DFT results

Crystal, Space group, Theory, V/N [A^3/atom]
MgAl₂Te₄, "Ama2, orthorhombic", r²SCAN, 32.9
HfZrSe₃Te, "C2/m, monoclinic", r²SCAN+D3(BJ), 27.2
EuCu₂Ge₂, "Fmmm, orthorhombic", GGA-PBEsol, 17.1
MgScTi₄Co₆, "I4/mmm, tetragonal", rVV10, 13.8